DFT results

Calculations on a vacancy on the O sublattice of wurtzite OZn (P6_3mc, hexagonal) (charge-neutral) with PBEsol (remark: a lower structure may have been missed; this charge state may not be the stable one) yield a distance of the nearest zinc neighbor from the vacancy center of 1.71 Å and a distance of the 2nd to 4th closest Zn atoms from the vacancy site of 1.77 Å.